DFT results

formula & case & method & remark & result \\
\hline
amorphous SiO2 with 4.1 OH per nm² & reaction O-H* + Ru(EtCp)2 → O-Ru(EtCp)* + EtCpH (Ru(EtCp)2 = bis(ethylcyclopentadienyl)ruthenium) at a full inhibitor layer of 2,2,6,6-tetramethyl-3,5-heptanedione (enol) (bound by Hthd + OH* → C11H19O2* + H2O; 1.4 per nm²), 1.45 nm² cell, gas at 10 Pa & transition-state theory on optB88-vdW//r2SCAN+rVV10 & not checked against measurements; one patch of a glass that a learned potential made; the reference layer relaxed to a lower form; the slab has a lower form; with estimated vibrations & Arrhenius activation energy of the reaction from the adsorbed state (250 °C) 3.11 eV; log10 of the rate constant of the reaction from the adsorbed state in s⁻¹ (250 °C) -18.8; log10 of the reverse rate constant in s⁻¹ (250 °C) 6.3; Arrhenius activation energy of desorption of the gaseous product (250 °C) 1.34 eV; log10 of the rate constant of desorption of the gaseous product in s⁻¹ (250 °C) 4.8; log10 of the reaction probability per collision (250 °C) -28.2 \\
a-Si3N4 slab terminated by NH2 (4.3 nm⁻²) and NH (4.3 nm⁻²) & reaction tBuCOOH → O2CtBu* + H* (by O-H scission, opening one of the surface's Si-N bonds; tBuCOOH = pivalic acid), surface cell area 1.16 nm², p = 10 Pa & transition-state theory on r2SCAN+rVV10 & this method missed its lab check on sticking probabilities; its edge-sharing tetrahedra may be unusually reactive; one patch of a glass that a learned potential made; the slab has a lower form & Arrhenius activation energy of the reaction from the adsorbed state (250 °C) 0.46 eV; log10 of the prefactor of the reaction from the adsorbed state in s⁻¹ (250 °C) 12.3; log10 of the rate constant of the reaction from the adsorbed state in s⁻¹ (250 °C) 7.9; log10 of the reverse rate constant in s⁻¹ (250 °C) 4.8; log10 of the forward rate per site in s⁻¹, ignoring the reverse reaction (250 °C) 3.9 \\